Simulation summary

According to HSE12, monoclinic La4S2TeSeH4 [C2/m] has a longitudinal speed of sound in a polycrystal of 5.005 km/s, a transverse speed of sound in a polycrystal of 3.009 km/s and an elastic Debye temperature of 368.1 K.

According to r²SCAN, NaClF6 [R-3] has a volume of 12.5 Å³/atom.

At the r²SCAN level, rhombohedral ZnZr2N [R-3m] shows a resistivity times mean free path, ρλ (in the basal plane) of 13.83 10⁻¹⁶ Ω m² and a resistivity times mean free path, ρλ (along c) of 21.12 10⁻¹⁶ Ω m².

At the GGA-PBEsol level, trigonal Pb5Sn2Si [P3m1] shows a volume of 36.5 Å³/atom.